DFT results

crystal; case; theory; remark; result
amorphous SiO₂ bearing 4.1 OH groups per square nanometer; "C atom (in C11H24N3Zr; bonded to 3 H and N; C-N 1.47 Å; one of 4 alike) of reacted ZrCp(NMe2)3 (turned into C11H24N3Zr (with H from the slab, on O)), coverage 0.69 per nm²"; r2SCAN ΔSCF on r2SCAN+rVV10 geometries; "not checked against measurements; one small patch, and a learned potential made the glass; the surface is metastable, as it has a lower form; other products may be lower"; "C 1s CLS w.r.t. C coordinated to 3 H and 1 N in the free CpZr(NMe2)3 molecule -0.11 eV; initial-state part of the C 1s shift (relative to C bonded to 3 H and N in gaseous ZrCp(NMe2)3) 0.55 eV; final-state (screening) part of the C 1s shift (relative to C bonded to 3 H and N in gaseous ZrCp(NMe2)3) -0.66 eV"
surface-hydroxylated m-HfO₂(1̄11) (2.3 OH_t and 2.3 OH_br per nm²); "C atom (in C7H9Ru; bonded to 3 H and C) of the adsorbed product of the step O-H* + Ru(EtCp)(dmpd) → O-Ru(EtCp)* + Hdmpd (dmpd = 2,4-dimethylpentadienyl), coverage 0.76 per nm²"; r2SCAN ΔSCF on r2SCAN+rVV10 geometries; "not checked against measurements; the product may have lower forms"; "core-level C 1s binding-energy shift (relative to C bonded to 3 H and C in gaseous Ru(EtCp)(dmpd), 1.52 Å from its heavy neighbour) -0.46 eV; initial-state part of the C 1s shift (relative to C bonded to 3 H and C in gaseous Ru(EtCp)(dmpd), 1.52 Å from its heavy neighbour) 0.53 eV; final-state (screening) part of the C 1s shift (relative to C bonded to 3 H and C in gaseous Ru(EtCp)(dmpd), 1.52 Å from its heavy neighbour) -0.99 eV"
clean α-Al₂O₃(0001) surface; "C atom (bonded to 3 H and C; one of 2 alike) of intact adsorbed iPrOH, coverage 0.73 per nm²"; PBEsol ΔSCF on r2SCAN+rVV10 geometries; not checked against measurements; core-level C 1s binding-energy shift (relative to C bonded to 3 H and C in gaseous iPrOH) -0.36 eV
bare (100) face of TiN; "C atom (bonded to H and 2 C; one of 2 alike) of intact adsorbed CoCp(CO)2, coverage 0.86 per nm²"; r2SCAN ΔSCF on r2SCAN+rVV10 geometries; "not checked against measurements; partly dissociated, with a bond stretched by over 18%"; "core-level C 1s binding-energy shift (relative to C bonded to H, 2 C and Co in gaseous CoCp(CO)2, after adding the adsorbate-free surface's work function) -4.18 eV; initial-state part of the C 1s shift (relative to C bonded to H, 2 C and Co in gaseous CoCp(CO)2, after adding the adsorbate-free surface's work function) -2.15 eV; final-state (screening) part of the C 1s shift (relative to C bonded to H, 2 C and Co in gaseous CoCp(CO)2, after adding the adsorbate-free surface's work function) -2.03 eV"
OH-terminated m-ZrO₂(1̄11) (4.5 bridging OH nm⁻²); "C atom (in C6H18N3O3Zr; bonded to 2 H, N and O) of the adsorbed product of the step O-Zr(NMe2)3* + O3 → O-Zr(NMe2)2(NMeCH2-OOOH)* (earlier: Zr(NMe2)4 binds at O-H and loses NMe2 as HNMe2), coverage 0.75 per nm²"; HSE06 ΔSCF on r2SCAN+rVV10 geometries; "not checked against measurements; the product may have lower forms"; core-level shift (CLS) of C 1s relative to C with 3 H and one N as bonded neighbours in the isolated Zr(NMe2)4 molecule 0.90 eV
bare (110) face of RuAl; "C atom (in C4H11NSi; bonded to 3 H and C; C-C 1.51 Å) of reacted SiH3(NEt2) (split into C4H11NSi (on Al and Ru) and 2 × H (on Ru)), coverage 1.00 per nm²"; r2SCAN ΔSCF on r2SCAN+rVV10 geometries; "not checked against measurements; other products may be lower"; "core-level C 1s binding-energy shift (relative to C bonded to 3 H and C in gaseous SiH3(NEt2), after adding the adsorbate-free surface's work function) -1.18 eV; initial-state part of the C 1s shift (relative to C bonded to 3 H and C in gaseous SiH3(NEt2), after adding the adsorbate-free surface's work function) 1.43 eV; final-state (screening) part of the C 1s shift (relative to C bonded to 3 H and C in gaseous SiH3(NEt2), after adding the adsorbate-free surface's work function) -2.61 eV"
clean Si(100)-p(2×2) surface with asymmetric dimers; "C atom (bonded to 3 H and C; one of 2 alike) of intact adsorbed AlMe2(OiPr), coverage 0.85 per nm²"; PBEsol ΔSCF on r2SCAN+rVV10 geometries; "not checked against measurements; at best metastable, as a reacted form is lower"; shift in carbon 1s binding energy from that of carbon bonded to 3 H and one C in gaseous dimethylaluminium isopropoxide -0.62 eV
bare (101̄0) face of AlN; "C atom (in C4H13N2Si; bonded to 3 H and N; one of 4 alike) of reacted SiH(NMe2)3 (split into C4H13N2Si (on Al and N) and C2H6N (on Al)), coverage 1.08 per nm²"; HSE06 ΔSCF on r2SCAN+rVV10 geometries; "not checked against measurements; other products may be lower"; C 1s binding energy shift with respect to C bound to 3 H and one N in gaseous tris(dimethylamino)silane -0.23 eV